Simulation summary

When the 5-cation-layer free-standing (001) slab of C2/m θ-Al2O3 (indexed on a 11.8 × 2.9 × 5.6 Å cell, bare) is calculated with r2SCAN+rVV10 (remark: not checked against measurements), the ⟨M–O⟩ bond length of 4-coordinated O at the higher-vacuum-level termination is 1.98 Å and the mean QTAIM charge of O coordinated by 4 cations at the surface with the higher vacuum level is -1.68 e.